PBEsol gives the (10-10) facet of trigonal Ag₃ZnAl₆ (space group P-3m1) (5.1-Å-thick slab) a surface energy of 0.86 J/m². HSE06 gives the (100) facet of orthorhombic CaPtGe (space group Imm2) (4.3-Å-thick slab) (remark: doubtful: it includes the strain energy of another functional's geometry) a surface energy of 0.99 J/m². GAM gives the (010) facet of monoclinic Ge₃Te₄ (space group C2/m) (9.9-Å-thick slab) (remark: doubtful: it includes the strain energy of another functional's geometry) a surface energy of -0.14 J/m². PBEsol predicts that the (11-20) facet of rhombohedral BaRh₂Sb (space group R-3m) (9.0-Å-thick slab) has a surface energy of 1.08 J/m². r2SCAN predicts that the (11-20) facet of trigonal SrCoAsO₆ (space group P312) (9.7-Å-thick slab) has a surface energy of 0.75 J/m². LDA gives the (100) surface of RhPd2Cu5 (space group I4/mmm) (3.8 Å film) (remark: doubtful: it includes the strain energy of another functional's geometry) a surface energy of 2.31 J/m². PET-OMat-S (machine-learned potential) predicts that the (110) facet of cubic Cs₂TcBr₆ (space group Fm-3m) (3.7-Å-thick slab) has a surface energy of 0.07 J/m². PBEsol gives the (100) surface of Hf2Zr3C5 (space group C2/m) (4.7 Å film) a surface energy of 4.14 J/m². PET-OMAD-S (machine-learned potential) predicts that the (110) facet of Heusler alloy TiRu₂Ge (8.5-Å-thick slab) has a surface energy of 2.37 J/m². HSE06 gives the (010) surface of BaMg2S3 (space group Immm) (7.7 Å film) a surface energy of 0.45 J/m². HISS predicts that the (110) facet of tetragonal Fe₂Al (space group I4₁/amd) (3.8-Å-thick slab) (remark: doubtful: it includes the strain energy of another functional's geometry) has a surface energy of 1.90 J/m². HSE06 predicts that the (101) facet of tetragonal Ti₂Ge (space group I4/mcm) (3.9-Å-thick slab) (remark: doubtful: it includes the strain energy of another functional's geometry) has a surface energy of 1.97 J/m². PBEsol gives the (100) facet of tetragonal BaAg₂Bi₂ (space group P4/nmm) (7.4-Å-thick slab) a surface energy of 0.59 J/m². r2SCAN gives the (110) facet of tetragonal Sc₂HfCu (space group P4/mmm) (6.7-Å-thick slab) a surface energy of 1.44 J/m². r²SCAN+SOC predicts that the (11-20) facet of trigonal Ga₃BN₂P₂ (space group P3m1) (6.7-Å-thick slab) (remark: doubtful: it includes the strain energy of another functional's geometry) has a surface energy of 0.51 J/m². PBEsol predicts that the (010) surface of In3GaN2As2 (space group Cm) (7.7 Å film) has a surface energy of 0.64 J/m². HSE06 gives the (11-20) facet of rhombohedral Sc₄Pt₂AuAg (space group R-3m) (7.0-Å-thick slab) (remark: doubtful: it includes the strain energy of another functional's geometry) a surface energy of 1.21 J/m². MS1 predicts that the (110) facet of cubic Ba₂AuP (space group Fm-3m) (8.3-Å-thick slab) (remark: doubtful: it includes the strain energy of another functional's geometry) has a surface energy of 0.50 J/m². PBEsol+D3(BJ) predicts that the (100) surface of SrAu2SnS4 (space group I222) (9.7 Å film) (remark: doubtful: it includes the strain energy of another functional's geometry) has a surface energy of 0.90 J/m². HSE06 gives the (11-20) surface of CoCu6Al (space group R-3m) (8.0 Å film) (remark: doubtful: it includes the strain energy of another functional's geometry) a surface energy of 1.43 J/m². r²SCAN+D3(BJ)-ATM predicts that the (001) facet of monoclinic KScTi₂O₆ (space group C2/c) (11.7-Å-thick slab) has a surface energy of 0.86 J/m². N12 predicts that the (100) facet of monoclinic ScInZnSe₃ (space group P2₁/m) (14.6-Å-thick slab) (remark: doubtful: it includes the strain energy of another functional's geometry) has a surface energy of 0.22 J/m². r²SCAN+D3(BJ) predicts that the (10-10) facet of hexagonal SrCaGe (space group P-62m) (13.9-Å-thick slab) has a surface energy of 0.84 J/m². HSE06 predicts that the (11-20) facet of rhombohedral Pt₃Cu (space group R-3m) (8.2-Å-thick slab) (remark: doubtful: it includes the strain energy of another functional's geometry) has a surface energy of 2.10 J/m². PBEsol predicts that the (11-20) surface of ScCrAs2 (space group R-3m) (5.6 Å film) has a surface energy of 1.49 J/m². r2SCAN gives the (10-10) surface of Ta5Mo (space group P-3m1) (15.9 Å film) a surface energy of 3.09 J/m². PBEsol predicts that the (100) facet of tetragonal ordered In₀.₅Al₀.₅Sb (space group P-4m2) (6.7-Å-thick slab) has a surface energy of 0.55 J/m². PET-OMat-S (machine-learned potential) predicts that the (100) facet of orthorhombic Co₂NiAgAl₄ (space group Cmmm) (9.1-Å-thick slab) has a surface energy of 1.66 J/m². r²SCAN+SOC gives the (100) facet of monoclinic KAuBr₃ (space group C2/m) (10.8-Å-thick slab) (remark: doubtful: it includes the strain energy of another functional's geometry) a surface energy of 0.15 J/m². PET-MAD-S 1.6 (machine-learned potential) predicts that the (11-20) facet of hexagonal FrLuS₂ (space group P6₃/mmc) (6.0-Å-thick slab) has a surface energy of 0.58 J/m². PET-OMat-S (machine-learned potential) predicts that the (110) surface of Ta2NbRu2Cu (space group P4mm) (8.5 Å film) has a surface energy of 2.01 J/m². r2SCAN predicts that the (001) facet of orthorhombic Ta₅WMo₆ (space group Immm) (20.3-Å-thick slab) has a surface energy of 2.96 J/m².